Calculated properties

Task: estimate the r2SCAN on HSE06 geometries result for antimony on the nitrogen site (SbN) in wurtzite gallium mononitride (P6₃mc, no. 186) (charge +2, spin 1, about C1 symmetry, nucleus: Ga with 3 N at 1.89 to 1.90 Å and 1 Sb at 2.51 Å, 2.51 Å from the atom with the most spin) (remark: the ground state is unsure; the isotropic part lacks core polarization; in a test radical the isotropic part was over 25% off the all-electron value).
Answer: gallium-69 contact hyperfine constant -59.3 MHz and axial hyperfine coupling constant b of ⁶⁹Ga (with A∥ = a + 2b) 18.1 MHz

Task: estimate the PBEsol on HSE06 geometries result for chromium on the gallium site (CrGa) in monoclinic gallium sesquioxide (charge +2, spin 1/2, on the Ga site with 4 O at a mean 1.84 Å, about Cs symmetry, nucleus: Ga with 4 O at 1.82 to 1.92 Å, 3.06 Å from the atom with the most spin, mean of 2 alike) (remark: the isotropic part lacks core polarization).
Answer: gallium-69 contact hyperfine constant 67.2 MHz and axial hyperfine coupling constant b of ⁶⁹Ga (with A∥ = a + 2b) 4.00 MHz

Q: What does PBEsol on HSE06 geometries give for cobalt on the gallium site (CoGa) in indium gallium zinc oxide (P2/m, no. 10) (Ga and Zn ordered in rows, charge 0, spin 2, about Cs symmetry, nucleus: Ga with 5 O at 1.88 to 2.10 Å, 3.08 Å from the atom with the most spin) (remark: the isotropic part lacks core polarization)?
A: The gallium-69 contact hyperfine constant is -13.5 MHz and the axial hyperfine coupling constant b of ⁶⁹Ga (with A∥ = a + 2b) is 0.41 MHz.